Simulation summary

1T-NbS2, Sb_Nb defect, 1 of 9 replaced by r²SCAN+D3(BJ) → substitution energy 2.87 eV
K4OBr2 (I4/mmm), Se substituting for Br, 1 in 10 by r²SCAN+D3(BJ) → computed widest gap near the Fermi level 1.809 eV, computed gap between filled and empty levels 0.000 eV
Mn1 Pd1 Te1 (#160), Cd_Mn defect, 1 of 8 replaced by DFT (PBEsol) → density of states within about 0.4 eV of the Fermi level 0.267 states/eV per atom, spin polarisation near the Fermi level -13.93 %, net spin moment of the cell 4.884 μB, largest spin moment on one atom 4.198 μB
Cu1 Mo1 Ti1 (#129) by MACE-MPA-0 (machine-learned potential) → elastic constant C44 49.34 GPa, Poisson's ratio (Hill average) 0.329, longitudinal speed of sound in a polycrystal 5.790 km/s, transverse speed of sound in a polycrystal 2.925 km/s, elastic Debye temperature 397.5 K
Al1 Ga1 Ni1 Ru1 (#47), Sn_Al defect, 12.5% Sn-doped by WC → density of states within about 0.4 eV of the Fermi level 0.378 states/eV per atom
thoreaulite (Ta2SnO6) by TASK → computed band gap 2.94 eV
Al1 Fe1 Mn1 Nb1 (#216), (110) slab, 4.2 Å slab by DFT (LDA) → work function 4.59 eV
Hf2 Se6 Ti1, Hf_Ti^0 defect in a sheet, calculated in a cell of 36 atoms by DFT (r2SCAN) → electron affinity 5.21 eV
Au1 Hf4 N2 Sn1 (#187), (11-20) slab, 8.1 Å slab by optPBE-vdW (remark: doubtful: it includes the strain energy of another functional's geometry) → surface energy 1.72 J/m²
W2TiMoS8 (Pmm2) by GFN1-xTB (tight binding) → density of states within about 0.4 eV of the Fermi level 0.375 states/eV per atom
Au1 Cs2 Cu1 Se2 (#12) by DFT (PBEsol) → volume 36.8 Å³ per atom
Al2 Ru1 (#70), Be_Al defect, 1 of 32 replaced by AM05 → computed gap between filled and empty levels 0.000 eV
Mo2 S1 Se1 Te2 (#8), 2D slab, 2 layers thick by HSE06+D3 → cleavage energy 0.36 J/m²
layered perovskite Sr2RuO4, (100) slab, 3.8 Å slab by HISS+SOC (remark: doubtful: it includes the strain energy of another functional's geometry) → surface energy 0.94 J/m²
Co7 Cu1 (#225), Co_Cu^0 defect, supercell of 32 atoms, under copper-rich conditions by PET-OMat-S (machine-learned potential) → defect formation energy -0.57 eV
Ta3V2C5 (C2/m), P substituting for C (next to 3 Ta and 3 V), 1 in 15 by DFT (PBEsol) → density of states within about 0.4 eV of the Fermi level 0.377 states/eV per atom
Sn2GeSi2 (C2/m), (110) surface, 8.2 Å film, hydrogen-capped by vdW-DF3-opt1 (remark: doubtful: it includes the strain energy of another functional's geometry) → surface energy relative to the bulk and H2 molecules 0.398 J/m²
Al2 P1 Zr6 (#189), (10-10) slab, 13.0 Å slab by hybrid DFT (HSE06) → density of states within about 0.2 eV of the Fermi level 0.696 states/eV per atom
Ga1 Sn2 Zr5 (#140) by BEEF-vdW (remark: doubtful: it includes the strain energy of another functional's geometry) → energy of formation -0.54 eV per atom
LaCuCoP2 (I-4m2), (100) surface, 3.9 Å film by rMS-RPBEl → work function 3.84 eV
Ga4Al4As7Sb (Cm) by r²SCAN+D4 → computed widest gap near the Fermi level 0.979 eV, computed gap between filled and empty levels 0.979 eV
As4 S1 Sc6 Se1 (#5) by DFT (r2SCAN) → density of states within about 0.4 eV of the Fermi level 0.327 states/eV per atom, energy of mixing from Sc3As2Se and Sc3As2S in the C2/c structure 0.898 meV/atom
Cs1 Ga1 Se2 (#15), Va_Cs^0 defect, 32 atoms per supercell, pure elements as reference by PET-OMat-S (machine-learned potential) → defect formation energy 2.67 eV
La5As4Bi (R-3m), (11-20) surface, 6.5 Å film by DFT (PBEsol) → density of states within about 0.2 eV of the Fermi level 0.594 states/eV per atom
Al1 As1 In3 Sb3 (#156), Sn_Al defect, 1 of 4 replaced by DFT (LDA) (remark: doubtful: it includes the strain energy of another functional's geometry) → substitution energy 0.61 eV
MnGa4 (R-3m) by DFT (PBEsol) → lattice constant a 7.804 Å, lattice constant c 4.775 Å
Ca2 Hf1 O6 Pb1 (#14), (010) slab, 11.6 Å slab by DFT (PBEsol) → computed band gap 1.80 eV
S2 Sn1 Sr1 (#11), (100) slab, 12.6 Å slab by SCAN+rVV10 → electron affinity 3.50 eV
Sr2SbBr (R-3m), (11-20) surface, 7.1 Å film by HSE12 → ionization potential 3.86 eV
Al1 Cu3 (#12) by DFT (PBEsol) (remark: doubtful: it relaxed to a cell whose proportions differ from the given one's by over 8%) → density of states within about 0.4 eV of the Fermi level 0.274 states/eV per atom
CN (Pnnm), Be substituting for N, 6.25% Be by DFT (PBEsol) (remark: doubtful: the moment doesn't fit the electron count, so bands are partly filled on this k-mesh) → net spin moment of the cell 0.874 μB, largest spin moment on one atom 0.147 μB
Ga3P2As (P63mc), Cd substituting for Ga (next to 1 As and 3 P), 1 in 24 by TASK (remark: doubtful: the moment doesn't fit the electron count, so bands are partly filled on this k-mesh) → computed widest gap near the Fermi level 1.699 eV, computed gap between filled and empty levels 0.000 eV